silanol-terminated SiO<sub>2</sub> (α-cristobalite, (101) face) with 4.9 single ≡Si–OH sites per nm², Si atom (in C2H7OSi; bonded to O and 2 C, and to O of the surface) of the adsorbed product of the step O-SiMe2(NMe2)* + H2O → O-SiMe2(OH)* + HNMe2 (earlier: SiMe2(NMe2)2 binds at O-H and loses NMe2 as HNMe2), adsorbed at a surface density of 0.61 × 10¹⁴ per cm² by PBEsol ΔSCF on r2SCAN+rVV10 geometries (remark: its lab check passed, but had no case like this; the product may have lower forms) => core-level Si 2p3/2 binding energy (from the vacuum level of the adsorbate-free surface, calibrated to one measured line) 107.14 eV, core-level Si 2p3/2 binding-energy shift (relative to the substrate's own line) -1.26 eV
bare, unpassivated NiSi(010) (space group No. 62, Pnma setting, b shortest), surface Si atom (bonded to 4 Ni and Si, and to Cl and W of the adsorbate; 0.2 Å above the adsorbate-free surface's top heavy atom) beside intact adsorbed WOCl4, adsorbed at a surface density of 0.89 × 10¹⁴ per cm² by PBEsol ΔSCF on r2SCAN+rVV10 geometries (remark: its lab check passed, but had no case like this; the thin slab distorts; the surface is metastable, as it has a lower form; at best metastable, as a reacted form is lower) => core-level Si 2p3/2 binding energy (from the Fermi level, calibrated to one measured line) 99.87 eV, core-level Si 2p3/2 binding-energy shift (relative to the substrate's own line) 0.10 eV
Si(100)-(2×1), with one H on each dimer atom, surface Si atom (bonded to H and 2 Si, and to C of the adsorbate; 0.1 Å above the adsorbate-free surface's top heavy atom; one of 2 alike) beside reacted 3-hexyne (inserted into a surface Si-Si bond), coverage 0.85 per nm² by HSE06 ΔSCF on r2SCAN+rVV10 geometries (remark: other products may be lower) => core-level Si 2p3/2 binding energy (from the vacuum level of the adsorbate-free surface, calibrated to one measured line) 104.28 eV, core-level Si 2p3/2 binding-energy shift (relative to the substrate's own line) 0.37 eV
Mo(110) slab with a p(2×1) array of O adatoms in threefold-coordinated hollows (½ monolayer), Si atom (in H6NSi3; bonded to 2 H and N, and to Mo of the surface) of reacted trisilylamine (split into H6NSi3 (on Mo and O) and 3 × H (on Mo)), adsorbed at a surface density of 0.89 × 10¹⁴ per cm² by r2SCAN ΔSCF on r2SCAN+rVV10 geometries (remark: its lab check passed, but had no case like this; other products may be lower) => core-level Si 2p3/2 binding energy (from the Fermi level, calibrated to one measured line) 99.88 eV
bare CoSi2(111), ending in a Si-Co-Si trilayer, surface Si atom (bonded to H, 3 Co and 3 Si, and to Si of the adsorbate; 0.1 Å below the adsorbate-free surface's top heavy atom) beside reacted SiH2Cl2 (split into ClH2Si (on Co and Si) and Cl (on Co and Si)), coverage 0.91 per nm² by r2SCAN ΔSCF on r2SCAN+rVV10 geometries (remark: its lab check passed, but had no case like this; other products may be lower) => core-level Si 2p3/2 binding energy (from the Fermi level, calibrated to one measured line) 99.43 eV, core-level Si 2p3/2 binding-energy shift (relative to the substrate's own line) 0.04 eV, initial-state part of the Si 2p3/2 shift (relative to the substrate's own line) -0.03 eV, final-state (screening) part of the Si 2p3/2 shift (relative to the substrate's own line) 0.07 eV
bare (0001)-oriented ruthenium surface, Si atom (in CH3Cl2Si; bonded to C and 2 Cl, and to Ru of the surface) of reacted SiMeCl3 (split into CH3Cl2Si (on Ru) and Cl (on Ru)), adsorbed at a surface density of 0.99 × 10¹⁴ per cm² by PBEsol ΔSCF on r2SCAN+rVV10 geometries (remark: its lab check passed, but had no case like this; other products may be lower) => core-level Si 2p3/2 binding energy (from the Fermi level, calibrated to one measured line) 100.84 eV
bare Si<sub>0.5</sub>Ge<sub>0.5</sub>(100) slab with surface dimers buckled in a p(2 × 2) pattern, surface Si atom (bonded to 3 Ge, and to C of the adsorbate; 0.4 Å below the adsorbate-free surface's top heavy atom) beside reacted AlMe3 (split into C2H6Al (on Ge and Si) and CH3 (on Si)), adsorbed at a surface density of 0.82 × 10¹⁴ per cm² by PBEsol ΔSCF on r2SCAN+rVV10 geometries (remark: its lab check passed, but had no case like this; one random arrangement of the alloy; other products may be lower) => core-level Si 2p3/2 binding energy (from the vacuum level of the adsorbate-free surface, calibrated to one measured line) 104.41 eV, core-level Si 2p3/2 binding-energy shift (relative to the substrate's own line) 0.12 eV
β-Si<sub>3</sub>N<sub>4</sub>(0001) surface with 6.0 NH<sub>2</sub> and 6.0 NH groups per nm², Si atom (bonded to 4 Cl, and to N of the surface) of intact adsorbed SiCl4, adsorbed at a surface density of 0.67 × 10¹⁴ per cm² by PBEsol ΔSCF on r2SCAN+rVV10 geometries (remark: its lab check passed, but had no case like this) => core-level Si 2p3/2 binding energy (from the vacuum level of the adsorbate-free surface, calibrated to one measured line) 107.10 eV, core-level Si 2p3/2 binding-energy shift (relative to the substrate's own line) 2.55 eV